{"compound": "NaScSe2", "space_group": "R-3m", "method": "r2SCAN meta-GGA", "net magnetic moment μ [μ_B/atom]": 0.00}
{"compound": "ThZnPN", "space_group": "P4/nmm", "method": "r2SCAN meta-GGA", "net magnetic moment μ [μ_B/atom]": 0.00}
{"compound": "ScIrSb", "space_group": "F-43m", "method": "r2SCAN meta-GGA", "net magnetic moment μ [μ_B/atom]": 0.00}
{"compound": "HoAuSi", "space_group": "P63mc", "method": "r2SCAN meta-GGA", "remark": "4f moments left out", "net magnetic moment μ [μ_B/atom]": 0.00}
{"compound": "PbPo(BO3)2", "space_group": "R-3", "method": "r2SCAN+rVV10", "net magnetic moment μ [μ_B/atom]": 0.00}
{"compound": "CsLi2VO4", "space_group": "Imm2", "method": "r2SCAN meta-GGA", "net magnetic moment μ [μ_B/atom]": 0.00}
{"compound": "Ni2TaAl", "space_group": "Fm-3m", "method": "r2SCAN meta-GGA", "net magnetic moment μ [μ_B/atom]": 0.00}
{"compound": "Y2HfTe5", "space_group": "C2/m", "method": "r2SCAN+rVV10", "net magnetic moment μ [μ_B/atom]": 0.00}
{"compound": "Nb2Al2Si2H", "space_group": "P1", "method": "r2SCAN meta-GGA", "net magnetic moment μ [μ_B/atom]": 0.00}
{"compound": "Li2SnPoO6", "space_group": "Pnn2", "method": "r2SCAN+rVV10", "net magnetic moment μ [μ_B/atom]": 0.00}
{"compound": "LaSnTe3", "space_group": "P4/nmm", "method": "GGA-PBEsol", "net magnetic moment μ [μ_B/atom]": 0.00}
{"compound": "DyBeSi", "space_group": "P63/mmc", "method": "r2SCAN meta-GGA", "remark": "4f moments left out", "net magnetic moment μ [μ_B/atom]": 0.00}
{"compound": "ZrGeTe", "space_group": "P4/nmm", "method": "r2SCAN meta-GGA", "net magnetic moment μ [μ_B/atom]": 0.00}
{"compound": "CeZr3", "space_group": "Pm-3m", "method": "GGA-PBE", "net magnetic moment μ [μ_B/atom]": 0.00}
{"compound": "Mn4Ni5Sb4", "space_group": "P-43m", "method": "r2SCAN meta-GGA", "net magnetic moment μ [μ_B/atom]": 1.30}
{"compound": "Ni4Ga3Ge", "space_group": "R3", "method": "r2SCAN meta-GGA", "net magnetic moment μ [μ_B/atom]": 0.00}
{"compound": "LiTiO(PO4) (lithium titanyl phosphate)", "space_group": "Pna21", "method": "r2SCAN meta-GGA", "net magnetic moment μ [μ_B/atom]": 0.00}
{"compound": "Cr5Ge3", "space_group": "I4/mcm", "method": "r2SCAN meta-GGA", "net magnetic moment μ [μ_B/atom]": 0.00}
{"compound": "BaIr2Sn2", "space_group": "I4/mmm", "method": "GGA-PBE", "net magnetic moment μ [μ_B/atom]": 0.00}
{"compound": "YAuGe", "space_group": "P63mc", "method": "GGA-PBE", "net magnetic moment μ [μ_B/atom]": 0.00}
{"compound": "SmThNF4", "space_group": "R-3m", "method": "GGA-PBEsol", "remark": "4f moments left out", "net magnetic moment μ [μ_B/atom]": 0.00}
{"compound": "CoNiP", "space_group": "Pnma", "method": "DFT-LDA", "net magnetic moment μ [μ_B/atom]": 0.00}
{"compound": "Te5O12F6", "space_group": "P-3", "method": "HSE06+D3", "net magnetic moment μ [μ_B/atom]": 0.00}
{"compound": "AcRhN", "space_group": "P42/mmc", "method": "r2SCAN meta-GGA", "net magnetic moment μ [μ_B/atom]": 0.00}
{"compound": "Rb2Pt3S4", "space_group": "Fmmm", "method": "r2SCAN meta-GGA", "net magnetic moment μ [μ_B/atom]": 0.00}
{"compound": "Tb2W2C3", "space_group": "C2/m", "method": "r2SCAN meta-GGA", "remark": "4f moments left out", "net magnetic moment μ [μ_B/atom]": 0.00}
{"compound": "GdCl3 (gadolinium(III) chloride)", "space_group": "P63/m", "lab value": "saturation moment per atom = 1.75 μB", "method": "r2SCAN meta-GGA", "remark": "the magnetic order is undecided", "net magnetic moment μ [μ_B/atom]": 1.75}
{"compound": "YCrB4-type ErAlB4", "method": "r2SCAN meta-GGA", "remark": "4f moments left out", "net magnetic moment μ [μ_B/atom]": 0.00}
{"compound": "SrRh2", "space_group": "Fd-3m", "method": "GGA-PBE", "net magnetic moment μ [μ_B/atom]": 0.00}
{"compound": "AgH", "space_group": "F-43m", "method": "r2SCAN+rVV10", "net magnetic moment μ [μ_B/atom]": 0.00}
{"compound": "zinc-blende mercuric telluride", "method": "GGA-PBE", "net magnetic moment μ [μ_B/atom]": 0.00}
{"compound": "tetragonal barium peroxide", "space_group": "I4/mmm", "method": "r2SCAN+rVV10", "net magnetic moment μ [μ_B/atom]": 0.00}